Simulation summary

With r2SCAN+rVV10, we obtain for the (30-31) surface of Sc3AsTe3 (P63/m) (ending in half a plane of Te over half a plane of Te and ScAs) a tensile surface stress averaged over directions of 0.4 N/m.
With r²SCAN, we obtain for the (001) surface of tetragonal MnCuAs (P4/nmm) (ending in Mn over As) a tensile surface stress averaged over directions of 0.8 N/m.
With r2SCAN+rVV10, we obtain for a (001) slab of monoclinic RhSrSb (P2_1/c) (Sb-terminated, with Sr beneath) a tensile surface stress averaged over directions of 1.3 N/m.
Calculations on a (10-10) slab of hexagonal InAuYb (P-62m) (terminated by a half-occupied layer of InAuYb, with In beneath) with r²SCAN yield a tensile surface stress averaged over directions of 0.6 N/m.
With r²SCAN, we obtain for a (100) slab of cubic SnFeRu2 (Fm-3m) (terminated by a half-occupied layer of Ru, with FeSn beneath) a tensile surface stress averaged over directions of 1.1 N/m.
Calculations on a (01-15) slab of shandite-type SnInCo3S2 (terminated by a half-occupied layer of CoSn, with S beneath) with r²SCAN yield a tensile surface stress averaged over directions of 0.9 N/m.
With r²SCAN, we obtain for a (110) slab of cubic ZnRh2Ge (Fm-3m) (ZnRh2Ge-terminated, with ZnRh2Ge beneath) a tensile surface stress averaged over directions of 4.7 N/m.
With r2SCAN+rVV10, we obtain for a (110) slab of monoclinic tellurium (C2/m) (Te-terminated, with Te and Te beneath) a tensile surface stress averaged over directions of 0.6 N/m.